ordered Mg0.4Zn0.6S0.8Se0.2 [R3m] by PET-OMAD-S (machine-learned potential) → heat of formation -1.02 eV atom⁻¹
Ti3VCN3 [Pmm2] by LDA (remark: doubtful: it includes the strain energy of another functional's geometry) → heat of formation -1.91 eV atom⁻¹
Nb3Mo2WRu3Ni3 [P-1] by PBEsol → heat of formation -0.10 eV atom⁻¹
ScZrGe2As2 [P4mm] by r2SCAN → heat of formation -0.74 eV atom⁻¹
Mn3Fe5 [R32] by AM05 (remark: doubtful: it includes the strain energy of another functional's geometry) → heat of formation 0.46 eV atom⁻¹
CaGa2S3Se [P1] by r2SCAN → heat of formation -1.25 eV atom⁻¹
SrCa3Ni4C4 [I-42m] by HSE06 → heat of formation 0.11 eV atom⁻¹
Al3GaN2AsSb [Pmm2] by PBEsol → heat of formation -0.43 eV atom⁻¹
Rb2ZnO2 [I4/mmm] by HSE06 → heat of formation -1.26 eV atom⁻¹
cubic double perovskite Ba2ScTaO6 by MACE-MPA-0 (machine-learned potential) → heat of formation -3.34 eV atom⁻¹
MgIr2 [Fd-3m] by MACE-MPA-0 (machine-learned potential) → heat of formation -0.19 eV atom⁻¹
ordered TiNiGe0.5Si0.5 [P4mm] by HSE06 (remark: doubtful: it includes the strain energy of another functional's geometry) → heat of formation -0.74 eV atom⁻¹
Al5NAs2PSb [Cm] by r2SCAN → heat of formation -0.57 eV atom⁻¹
Ca2La4CoNi3 [Cm] by PBEsol → heat of formation -0.17 eV atom⁻¹
Cs2PuBrCl5 [Cm] by PET-OMat-S (machine-learned potential) → heat of formation -2.09 eV atom⁻¹
La2AgF8 [C2/m] by optB88-vdW → heat of formation -3.51 eV atom⁻¹
ordered GaP0.5As0.5 [Pmn2_1] by PET-OMAD-S (machine-learned potential) → heat of formation -0.35 eV atom⁻¹
lithium hafnium chloride [R-3] by rev-vdW-DF2 → heat of formation -2.08 eV atom⁻¹
TlNaCdO2 [C2/m] by LDA → heat of formation -1.02 eV atom⁻¹
Li2Ag2TiS4 [I-42m] by PET-OMAD-S+D3(BJ) (machine-learned potential) → heat of formation -0.98 eV atom⁻¹
NbNiSi [Imma] by BEEF-vdW → heat of formation -0.64 eV atom⁻¹
V5Ni [Cmmm] by SevenNet-0 (machine-learned potential) → heat of formation -0.08 eV atom⁻¹
ScPt2Ga [P6_3/mmc] by HSE06 (remark: doubtful: it includes the strain energy of another functional's geometry) → heat of formation -1.20 eV atom⁻¹
Bi2P2Te4I3Br [Cm] by r2SCAN+rVV10 (remark: doubtful: it includes the strain energy of another functional's geometry) → heat of formation -0.31 eV atom⁻¹